Computed values

RPBE run on grain boundary diffusion of Bi along the Σ5 (310)[001] symmetric tilt grain boundary in fcc Cu (remark: the same calculation in r2SCAN missed its lab check; may depend on the cell's width) finished: activation energy including any defect formation (along [001]) = 1.39 eV, activation energy including any defect formation (along [1-30]) = 1.56 eV, activation energy in the easiest direction minus the bulk's = 0.13 eV, activation energy in the easiest direction minus the bulk's, plus the segregation energy = -1.32 eV